DFT results

HSE06 predicts that Cs2BaPb2Te4 (C2/m) has a calculated smallest direct gap of 1.423 eV.
r2SCAN+D3(BJ) predicts that C2H2N6O4 (P2_1/c) (under an applied pressure of 4 GPa) (remark: without LO-TO splitting) has a highest zone-center phonon frequency of 3217 cm⁻¹.